Mo₃V₄ in #166
functional: rMS-RPBEl
remark: doubtful: it includes the strain energy of another functional's geometry
heat of formation: -0.13 eV per atom

tetragonal HfSrO₃, magnesium atom occupying a hafnium lattice site (MgHf), 1 in 8
functional: PBEsol
net μ_spin per cell: 1.999 μB
maximum local spin moment: 0.214 μB

RuCo4Ni3 in Pmm2
functional: PBEsol
remark: without LO-TO splitting
highest phonon wavenumber at q = 0 (without LO–TO splitting): 281 cm^-1

Ba₄BO₇ in #1, far pair
functional: r2SCAN
minimum distance between the two boron atoms: 3.918 Å

W2Si in P-31m
functional: PBEsol
heat of formation: 0.56 eV per atom

mcbirneyite (V₂Cu₃O₈), bismuth atom occupying a copper lattice site (Bi_Cu) (4-fold site), 1 in 6
functional: vdW-DF-C09
net μ_spin per cell: 2 μB
maximum local spin moment: 0.439 μB

CdCN2 in R-3m, Mn substituting for Cd, 6.25% Mn
functional: HSE06+SOC
calculated widest DOS gap near the Fermi level E_F: 3.424 eV
calculated HOMO-LUMO gap: 3.424 eV
net μ_spin per cell: 4.999 μB
maximum local spin moment: 4.565 μB
max. abs. orbital moment on a single atom: 0.001 μB

Rb2KOCl in Cmcm, (110) surface, 7.9 Å film
functional: HSE06
calculated min. direct gap: 1.690 eV

Cu₂NiPt in #139, neutral copper vacancy (VCu), 32-atom cell
functional: HSE06
remark: doubtful
net μ_spin per cell: 7.758 μB

Al₅P₂As₃(100) surface in #5, 13.3 Å film
functional: HISS+SOC
IP: 5.52 eV

K2CuCoH6 in P-3m1
functional: PBEsol
C33: 172.9 GPa
C44: 6.86 GPa
ν_VRH: 0.263
longitudinal sound speed in the polycrystalline material: 4.346 km s⁻¹
polycrystalline transverse sound velocity: 2.465 km s⁻¹
Debye temperature from elastic wave velocities: 352.6 K

Nb₂O₃ in #148
functional: r2SCAN
volume per atom: 13.7 Å^3/atom

V₂HfO₇ in #205, rhenium atom occupying a vanadium lattice site (Re_V), 1 in 8
functional: r²SCAN+D3(BJ)-ATM
net μ_spin per cell: 2 μB
maximum local spin moment: 0.606 μB

Al₂MnV(110) surface in #216, 12.4 Å film
functional: r2SCAN
remark: doubtful
E_vac − E_F: 4.45 eV

Nb3MnS6 in P6322, Cu substituting for Mn, 1 in 4
functional: r2SCAN
substitution energy: 1.84 eV

SnNi₂Te₂ in #194, two-dimensional crystal, 1 layer
functional: r²SCAN+D3(BJ)
mean NN distance: 2.548 Å
thickness t measured between outermost atomic centres: 5.317 Å
a-axis lattice constant: 3.788 Å

NiSe₆F₂ in #12
functional: HSE06
remark: doubtful: it includes the strain energy of another functional's geometry
heat of formation: -0.56 eV per atom

Fr₅Br₂I₃ in #12
functional: PET-MAD-S 1.6+D3(BJ) (machine-learned potential)
G_Hill: 4.61 GPa
VRH Young's modulus: 12.01 GPa
ν_VRH: 0.301
longitudinal sound speed in the polycrystalline material: 1.802 km s⁻¹
polycrystalline transverse sound velocity: 0.961 km s⁻¹
Debye temperature from elastic wave velocities: 84.03 K

In₂PdCa(001) surface in #63, 15.5 Å film
functional: HSE06
E_vac − E_F: 4.07 eV

Ga₄Mn₂Y in #139
functional: r2SCAN
a-axis lattice constant: 6.637 Å
c-axis lattice parameter: 5.302 Å
mass density: 6.794 g/cc
mean NN distance: 2.653 Å
shortest nearest-neighbor distance: 2.604 Å

SnPdHf in #186, zirconium atom occupying a hafnium lattice site (ZrHf), 1 in 12
functional: HSE06
electronic DOS in a window of about ±0.4 eV centered on the Fermi energy: 0.187 states/eV per atom

Y3PTe2 in P-3m1, (10-10) surface, 3.6 Å film
functional: SCAN+rVV10
E_vac − E_F: 4.11 eV

AuScBaSe₃(010) surface in #11, 8.1 Å film
functional: HISS
calculated min. direct gap: 2.842 eV

zircon-type ZrSiO₄, gold atom occupying a zirconium lattice site (AuZr), 1 in 6
functional: PBEsol
remark: doubtful
net μ_spin per cell: 0.111 μB
maximum local spin moment: 0.045 μB